Calculated properties

Calculations on SiMe3(OEt) adsorbed on α-cristobalite SiO2(101) with 4.9 single silanols per nm² (associative (non-dissociative) adsorption at 0.61 nm⁻²) with rev-vdW-DF2//r2SCAN+rVV10 (remark: the same calculation in r2SCAN+rVV10 missed its lab check) yield an adsorption energy (negative if bound) of -0.82 eV.
Calculations on CH2CCO on Rh(111) with optB88-vdW//rev-vdW-DF2 (remark: the same calculation in rev-vdW-DF2 missed its lab check) yield an adsorption energy E_ads (negative = bound) of -2.99 eV and a formation energy referenced to gas-phase CH4, H2O and H2 of 3.45 eV.
With rev-vdW-DF2//r2SCAN+rVV10, we obtain for ZrCl4/Si0.5Ge0.5(100)-p(2×2), bare surface, buckled dimers (associative (non-dissociative) adsorption at 0.82 nm⁻²) (remark: the same calculation in r2SCAN+rVV10 missed its lab check; one random arrangement of the alloy) an adsorption energy (negative if bound) of -1.25 eV.
Calculations on W(CO)6 on clean TiN(100) (associative (non-dissociative) adsorption at 0.86 nm⁻²) with vdW-DF2 (remark: the same calculation in r2SCAN+rVV10 missed its lab check) yield an adsorption energy (negative if bound) of -0.86 eV.
Calculations on Sn(NMe2)4 adsorbed on Si(100)-(2×1), with one OH and one H on each dimer, and every OH on the same side of the row (associative (non-dissociative) adsorption at 0.85 nm⁻²) with rev-vdW-DF2//r2SCAN+rVV10 (remark: not checked against measurements; at best metastable, as a reacted form is lower in r2SCAN+rVV10) yield an adsorption energy (negative if bound) of -1.15 eV.
With r2SCAN+rVV10, we obtain for TaCl5 adsorbed on the bare (110) facet of Mo (associative (non-dissociative) adsorption at 0.89 nm⁻²) (remark: this method missed its lab check; at best metastable, as a reacted form is lower in r2SCAN+rVV10) an adsorption energy (negative if bound) of -4.44 eV.
With rev-vdW-DF2, we obtain for CH4 adsorbed on the bare (111) facet of Al (associative (non-dissociative) adsorption at 0.91 nm⁻²) (remark: the same calculation in r2SCAN+rVV10 missed its lab check) an adsorption energy (negative if bound) of -0.11 eV.
With optB88-vdW//rev-vdW-DF2, we obtain for Ni(CO)4 on Ni(111) (remark: the same calculation in rev-vdW-DF2 missed its lab check; some starts fell apart, so it may be short-lived) an adsorption energy E_ads (negative = bound) of -2.69 eV and an E_f (vs. Ni(s), CH4(g), H2O(g), H2(g)) of 5.08 eV.